## gallium nitride, Ti in an interstitial position, charge +3, spin 1/2, about Cs symmetry, nucleus: Ga with 4 N at 1.93 to 2.05 Å, 4.2 Å from the atom with the most spin, mean of 2 alike
HSE06 results
remark: the isotropic part lacks core polarization
principal value of A(⁶⁹Ga) closest to zero: -4.17 MHz
gallium-69 hyperfine parameter along the principal axis of second-strongest coupling: -4.85 MHz
gallium-69 hyperfine parameter along the principal axis of strongest coupling: -5.87 MHz

## gallium arsenide, complex formed by N at the As position and an As vacancy, charge 0, spin 1/2, about C1 symmetry, nucleus: Ga with 4 As at 2.45 to 2.46 Å, 4.09 Å from the atom with the most spin
HSE06 results
remark: this charge is never the stable one; the isotropic part lacks core polarization
principal value of A(⁶⁹Ga) closest to zero: 81.9 MHz
gallium-69 hyperfine parameter along the principal axis of second-strongest coupling: 83.6 MHz
gallium-69 hyperfine parameter along the principal axis of strongest coupling: 97.8 MHz

## monoclinic gallium oxide, N at the O position, charge +2, spin 1/2, on the O site with 3 Ga at a mean 1.91 Å, about C1 symmetry, nucleus: Ga with 5 O at 1.92 to 2.09 Å and 1 N at 2.10 Å, 2.1 Å from the atom with the most spin
HSE06 results
remark: the isotropic part lacks core polarization
principal value of A(⁶⁹Ga) closest to zero: -51.0 MHz
gallium-69 hyperfine parameter along the principal axis of second-strongest coupling: -56.3 MHz
gallium-69 hyperfine parameter along the principal axis of strongest coupling: -57.2 MHz

## IGZO [P2/m], Cr at the Ga position, Ga and Zn ordered in rows, charge +2, spin 1/2, about Cs symmetry, nucleus: Ga with 5 O at 1.86 to 2.10 Å, 3.33 Å from the atom with the most spin, mean of 2 alike
HSE06 results
remark: the isotropic part lacks core polarization
principal value of A(⁶⁹Ga) closest to zero: 5.51 MHz
gallium-69 hyperfine parameter along the principal axis of second-strongest coupling: 6.24 MHz
gallium-69 hyperfine parameter along the principal axis of strongest coupling: 7.13 MHz